According to PBEsol + Landauer transport, the Mo-doped Σ9 (114)[1-10] symmetric tilt grain boundary in bcc W (replacing W, 1.17 solute atoms per nm²) (remark: the same calculation in r2SCAN missed its lab check on pure metals' clean boundaries; may not be converged) has a solute-induced increase in specific grain boundary resistance of 0 fΩ m², an areal resistance of 1.22 fΩ m², a mean reflection coefficient for electrons of 53.8 % and a ballistic Landauer conductance per unit area of 0.4401 ×10¹⁵ S/m².